First-principles data

According to r2SCAN, from the Fermi surface, tetragonal LaRu2Si2 [I4/mmm] has an average plasma frequency of 4.19 eV.
At the r²SCAN level, the (0 1 0) facet of Ruddlesden-Popper Ca4Ti3O10 shows a surface formation energy of 1.06 J m⁻².
At the r²SCAN level, cubic Hf3Zr2Nb3N8 [Im-3m] shows a ρ_calc of 10.09 g/cc, a formation energy ΔEcp relative to the most competing phases of 105 meV/atom, a cohesive energy per atom of 7.13 eV/atom and a density of states at the Fermi energy of 0.34 per eV per atom.
At the r²SCAN level, the (113) surface of Ti2Os4SnSi [P4/mmm] shows a surface formation energy of 2.61 J m⁻².